Calculated properties

Li4CuBr5 (R3m) by AM05 -> effective mass of electrons 0.36 m0